r2SCAN+U run on Sr3Mn2MoO9 (P-3m1) finished: bulk resistivity times mean free path along the axis where the product is largest = 391 ×10⁻¹⁶ Ω m², spin polarization P of the electric current = 100 %